Computed values

| Compound | Space group | Method | Result |
|---|---|---|---|
| orthorhombic Pd₃Sc₂Si₄ | Cmce, orthorhombic | r²SCAN | Sc 3d contribution to N(E_F) in states per eV per Sc atom 0.74; Pd 4d contribution to N(E_F) in states per eV per Pd atom 0.26; Si 3p contribution to N(E_F) in states per eV per Si atom 0.26 |
| orthorhombic IrMg₄Y | Pmma, orthorhombic | r²SCAN | Y 4d contribution to N(E_F) in states per eV per Y atom 1.09; Ir 5d contribution to N(E_F) in states per eV per Ir atom 0.38 |
| orthorhombic Cu₂RhSr | Pmmn, orthorhombic | r²SCAN | Sr 4d contribution to N(E_F) in states per eV per Sr atom 0.23; Rh 4d contribution to N(E_F) in states per eV per Rh atom 0.68; Cu 3d contribution to N(E_F) in states per eV per Cu atom 0.16 |
| Y5Te8 | C2/m | r2SCAN+rVV10 | Y 4d contribution to N(E_F) in states per eV per Y atom 0.097; Te 5s contribution to N(E_F) in states per eV per Te atom 0.004; Te 5p contribution to N(E_F) in states per eV per Te atom 0.58 |
| monoclinic La₄SiTeSe₂ | P2/m, monoclinic | r2SCAN+rVV10 | La 5d contribution to N(E_F) in states per eV per La atom 0.59; La 4f contribution to N(E_F) in states per eV per La atom 0.098; Si 3p contribution to N(E_F) in states per eV per Si atom 0.13; Te 5s contribution to N(E_F) in states per eV per Te atom 0.001; Te 5p contribution to N(E_F) in states per eV per Te atom 0.059; Se 4p contribution to N(E_F) in states per eV per Se atom 0.056 |
| orthorhombic ordered Mg₁.₅Zn₁.₅Ga₄ | Immm, orthorhombic | r²SCAN | Zn 3d contribution to N(E_F) in states per eV per Zn atom 0.013; Ga 4s contribution to N(E_F) in states per eV per Ga atom 0.11; Ga 4p contribution to N(E_F) in states per eV per Ga atom 0.29 |
| cubic Ir₅PtS₈ | F4̄3m, cubic | r²SCAN | Pt 5d contribution to N(E_F) in states per eV per Pt atom 0.58; Ir 5d contribution to N(E_F) in states per eV per Ir atom 0.83; S 3p contribution to N(E_F) in states per eV per S atom 0.37 |
| tetragonal Au₂Pd₅Cr | I4/mmm, tetragonal | r²SCAN | Cr 3d contribution to N(E_F) in states per eV per Cr atom 1.37; Pd 4d contribution to N(E_F) in states per eV per Pd atom 0.90; Au 5d contribution to N(E_F) in states per eV per Au atom 0.14 |
| monoclinic CaSb₂ | P2₁/m, monoclinic | r2SCAN+rVV10 | Ca 3d contribution to N(E_F) in states per eV per Ca atom 0.11; Sb 5s contribution to N(E_F) in states per eV per Sb atom 0.024; Sb 5p contribution to N(E_F) in states per eV per Sb atom 0.21 |
| orthorhombic Ga₅AgMg₆ | Cmmm, orthorhombic | r²SCAN | Ag 4d contribution to N(E_F) in states per eV per Ag atom 0.045; Ga 4s contribution to N(E_F) in states per eV per Ga atom 0.084; Ga 4p contribution to N(E_F) in states per eV per Ga atom 0.42 |
| tetragonal GaCu₂SrSe₄ | I4̄2m, tetragonal | r²SCAN | Sr 4d contribution to N(E_F) in states per eV per Sr atom 0.095; Cu 3d contribution to N(E_F) in states per eV per Cu atom 0.66; Ga 4s contribution to N(E_F) in states per eV per Ga atom 0.005; Ga 4p contribution to N(E_F) in states per eV per Ga atom 0.061; Se 4p contribution to N(E_F) in states per eV per Se atom 0.50 |
| monoclinic TiCuRbTe₂Se | P2₁/m, monoclinic | r2SCAN+rVV10 | Cu 3d contribution to N(E_F) in states per eV per Cu atom 0.057; Ti 3d contribution to N(E_F) in states per eV per Ti atom 0.51; Te 5s contribution to N(E_F) in states per eV per Te atom 0.003; Te 5p contribution to N(E_F) in states per eV per Te atom 0.092; Se 4p contribution to N(E_F) in states per eV per Se atom 0.070 |